Within SevenNet-0 (machine-learned potential), ordered Zn₀.₅Cd₀.₅SnO₃ (R3, no. 146) is found to have a shear modulus (Hill average) of 63.50 GPa, a Young's modulus (Hill average) of 168.4 GPa, a highest zone-centre vibration of the computed cell of 648.8 cm⁻¹, an energy of mixing from CdSnO3 and ZnSnO3 in the R3c structure of 11.02 meV/atom, a Poisson's ratio (Hill average) of 0.326 and a longitudinal speed of sound in a polycrystal of 5.995 km/s.